r2SCAN with hybrid band edges predicts that the a-Si₀.₆Ho₀.₄O₁.₈/4H-SiC interface (remark: a learned potential made the glass; this method failed a lab check: barrier for electrons; 4f levels left out) has an electron barrier from 4H-SiC into Si₀.₆Ho₀.₄O₁.₈ of 1.761 eV.
r2SCAN with HSE06 band edges predicts that Zr2Cu on H-terminated diamond(110) (remark: this method failed its lab check) has a Schottky barrier to the conduction band of 4.60 eV and a Schottky barrier to the valence band of 0.70 eV.
r2SCAN+rVV10 with HSE06 band edges gives a TaSb₂(101̄) contact to trigonal GeO₂(101̄1) (remark: this method failed a lab check: a barrier's change between two metals on one substrate) a Schottky barrier to the conduction band of 1.43 eV and a Schottky barrier to the valence band of 4.00 eV.
r2SCAN with HSE06 band edges gives a Zr₃Fe/Si(001) Schottky junction (remark: this method failed its lab check) a Schottky barrier to the conduction band of 0.32 eV and a Schottky barrier to the valence band of 0.80 eV.
r2SCAN with HSE06 band edges predicts that a Ni/CdTe(110) Schottky junction (remark: this method failed a lab check: a barrier's change between two contacts on one III–V crystal; this method failed a lab check: a barrier's change between two nitrides or other such compounds on Si or Ge) has a Schottky barrier to the conduction band of 0.06 eV and a Schottky barrier to the valence band of 1.18 eV. When Ni on CdTe is measured, the Schottky barrier for electrons is 0.83 eV (300 K, n-type, highest reported value) and the Schottky barrier for holes is 0.65 eV (p-type, Br2-methanol-etched surface).
r2SCAN with HSE06 band edges gives a V₃Ge/GaSb(001) Schottky junction (remark: this method failed its lab check) a Schottky barrier to the conduction band of 0.44 eV and a Schottky barrier to the valence band of 0.10 eV.
r2SCAN with HSE06 band edges gives PtTe2 on β-Ga2O3(100) (remark: this method failed its lab check) a Schottky barrier to the conduction band of 1.40 eV and a Schottky barrier to the valence band of 2.78 eV.
r2SCAN with HSE06 band edges predicts that a VRh₃/SiGe(001) Schottky junction (remark: this method failed its lab check) has a Schottky barrier to the conduction band of 0.78 eV and a Schottky barrier to the valence band of 0.25 eV.
r2SCAN with hybrid band edges gives the a-Al₀.₉Hf₀.₁O₁.₅₅/InGaAs₂ interface (remark: a learned potential made the glass; this method failed its lab check) an electron barrier from InGaAs₂ into Al₀.₉Hf₀.₁O₁.₅₅ of 2.952 eV and a hole barrier from InGaAs₂ into Al₀.₉Hf₀.₁O₁.₅₅ of 3.634 eV.
r2SCAN with HSE06 band edges predicts that ScGa3 on β-Ga2O3(001) (remark: this method failed its lab check) has a Schottky barrier to the conduction band of 0.00 eV and a Schottky barrier to the valence band of 4.19 eV.
r2SCAN with HSE06 band edges predicts that a ZrSi₂/Ge(001) Schottky junction has a Schottky barrier to the conduction band of 0.46 eV and a Schottky barrier to the valence band of 0.20 eV.
r2SCAN+rVV10 with HSE06 band edges gives a HfB₁₂(110) contact to BaZrO₃(110) (remark: this method failed a lab check: a barrier's change between two metals on one substrate) a Schottky barrier to the conduction band of 1.40 eV and a Schottky barrier to the valence band of 3.28 eV.
r2SCAN+rVV10 with HSE06 band edges predicts that the V(110)–monolayer GaSe interface (remark: the sheet didn't stay whole; this method failed a lab check: a barrier's change between two contacts, against spectra) has a Schottky barrier to the conduction band of 1.477 eV and a Schottky barrier to the valence band of 1.511 eV.
r²SCAN predicts that S_Si at the NiSi(212)/Si(001) interface (areal density 1.69 × 10¹⁴ cm⁻²) (remark: a lone dopant may differ; an idealized interface; this method failed its lab check) has an electron Schottky barrier height of 0.32 eV and a Schottky barrier height for holes of 0.46 eV.
r2SCAN with HSE06 band edges predicts that a Zr₃Ga₂/CdSe(101̄0) Schottky junction (remark: this method failed its lab check) has a Schottky barrier to the conduction band of -0.26 eV and a Schottky barrier to the valence band of 1.68 eV.
r2SCAN+rVV10 with HSE06 band edges gives the Ag(001)/wolframite-type InTaO₄(010) interface a Schottky barrier to the conduction band of 2.09 eV.
r2SCAN+rVV10 with HSE06 band edges predicts that Fd-3m TiW(110) [bcc (110)] on Cmc21 HfGeTe4(010) (remark: this method failed a lab check: a barrier's change between two metals on one substrate) has a Schottky barrier to the conduction band of 0.30 eV and a Schottky barrier to the valence band of 0.35 eV.
r2SCAN with HSE06 band edges gives a Zr₃Ir/AlAs(001) Schottky junction (remark: this method failed its lab check) a Schottky barrier to the conduction band of 0.57 eV and a Schottky barrier to the valence band of 1.42 eV.
r2SCAN+rVV10 with HSE06 band edges gives I4/mmm Pt2Si(100) on Cc BiScO3(010) (remark: this method failed a lab check: a barrier's change between two metals on one substrate) a Schottky barrier to the conduction band of 1.16 eV and a Schottky barrier to the valence band of 2.42 eV.
r2SCAN with hybrid band edges predicts that the a-Hf₀.₈Zr₀.₂O₂/4H-SiC interface (remark: a learned potential made the glass; this method failed a lab check: barrier for electrons) has an electron barrier from 4H-SiC into Hf₀.₈Zr₀.₂O₂ of 0.917 eV.
r2SCAN with hybrid band edges gives the a-Y₂O₃/GaP interface (remark: a learned potential made the glass; this method failed its lab check) an electron barrier from GaP into Y₂O₃ of 0.975 eV and a hole barrier from GaP into Y₂O₃ of 2.251 eV.
r2SCAN+rVV10 with HSE06 band edges gives a Nb₃Te₄(112̄0) contact to Sc₂O₂S(0001) (remark: this method failed a lab check: a barrier's change between two metals on one substrate) a Schottky barrier to the conduction band of 0.95 eV and a Schottky barrier to the valence band of 2.29 eV.
r2SCAN with HSE06 band edges gives a TiB₂/AlN(101̄0) Schottky junction (remark: this method failed its lab check) a Schottky barrier to the conduction band of 2.53 eV and a Schottky barrier to the valence band of 3.08 eV.
r2SCAN+rVV10 with HSE06 band edges predicts that an YB₁₂(110) contact to LiI(110) (remark: this method failed a lab check: a barrier's change between two metals on one substrate) has a Schottky barrier to the conduction band of 2.58 eV and a Schottky barrier to the valence band of 2.38 eV.